At the r2SCAN+rVV10 level, cubic Eu₄Bi₃ [I4̄3d, cubic] shows a ΔEf of -1.1 eV/atom.
At the r2SCAN+rVV10 shifted to the HSE06 gap level, triclinic C₈H₁₁Br₃Ti [P1̄, triclinic] shows a static index of refraction (electronic only) of 1.85, an ε_inf of 3.44, an index of refraction at 589 nm of 1.93, a static electronic birefringence of 0.034, a double refraction for 589 nm light of 0.042 and a constringence of 14.
According to r²SCAN, HfTiMoAl [P4mm] has a stiffness matrix element C11 of 229 GPa, a stiffness matrix element C12 of 102 GPa, a stiffness matrix element C13 of 99.8 GPa, a stiffness matrix element C33 of 197 GPa, a stiffness matrix element C44 of 60.4 GPa and a stiffness matrix element C66 of 73.7 GPa.
According to r2SCAN+rVV10, monoclinic Ba₂AgZnN [P2₁/m, monoclinic] has a volume magnetization μ0M of 0.035 T and a spin polarisation at the Fermi level of -3 %.
At the r²SCAN level, CaPd7Ge2 [I4/mmm] shows a 3d-projected local density of states at the Fermi level per eV per calcium atom of 0.24, a 4d-projected local density of states at the Fermi level per eV per palladium atom of 0.19, a 4s-projected local density of states at the Fermi level per eV per germanium atom of 0.096 and a 4p-projected local density of states at the Fermi level per eV per germanium atom of 0.42.
According to r²SCAN, tetragonal CaRuPdSi₂ [I4̄m2, tetragonal] has a 3d-projected local density of states at the Fermi level per eV per calcium atom of 0.24, a 4d-projected local density of states at the Fermi level per eV per ruthenium atom of 0.48, a 4d-projected local density of states at the Fermi level per eV per palladium atom of 0.11 and a 3p-projected local density of states at the Fermi level per eV per silicon atom of 0.21.
At the r²SCAN level, tetragonal Mg₂Ni₅GaB₂ [P4/mbm, tetragonal] shows a ΔEf of -0.4 eV/atom.
According to r²SCAN, rhombohedral Ta₂Cr₃Mn [R3̄m, rhombohedral] has a mean net atomic charge of Ta from Bader analysis of 0.70 e, a mean net atomic charge of Cr from Bader analysis of -0.29 e and a mean net atomic charge of Mn from Bader analysis of -0.52 e.
According to r²SCAN, rhombohedral AgBi₂RuO₆ [R3, rhombohedral] has an average ruthenium spin moment with its induced spin polarisation included of 2.77 μB.
At the r²SCAN level, rhombohedral Rh₁₀GeAs₄ [R3̄m, rhombohedral] shows a dNN(Rh–As) of 2.43 angstrom and a dNN(Rh–Ge) of 2.47 angstrom.
According to r²SCAN, cubic NiCu₃ [Pm3̄m, cubic] has a bulk elastic modulus of 179 GPa.
According to r2SCAN+rVV10, triclinic AgTcH₂F₈ [P1̄, triclinic] has an average volume per atom of 12 Å^3/atom.
At the r2SCAN+rVV10 level, Y2NiTe [R3m] shows a Vzz(Ni) of 0.61 ×10²¹ V/m², a ηQ(Ni) of 0.00, a size of the Ni NMR quadrupolar coupling CQ of 2.37 MHz, a highest NQR transition frequency for Ni of 1.19 MHz, a Vzz(Te) of 13.4 ×10²¹ V/m² and a ηQ(Te) of 0.00.
At the r2SCAN+rVV10 level, monoclinic Rb₄TeI₇ [C2/m, monoclinic] shows a modulus of the Te atomic spin moment with SO coupling of 0.25 μB.
At the r²SCAN level, AgAu4In [Cmmm] shows a DOS at the Fermi level (SOC included) of 0.30 per eV per atom.
At the r2SCAN shifted to the HSE06 gap level, elpasolite-type (NH₄)₂NaGaF₆ shows an E_onset (direct absorption, α = 10/μm) of 9.06 eV, a 589 nm absorption coefficient due to k-conserving transitions of 0.00 per μm and an ideal solar conversion efficiency of a 0.5 micron thick PV cell without phonon-assisted absorption of 0.0 %.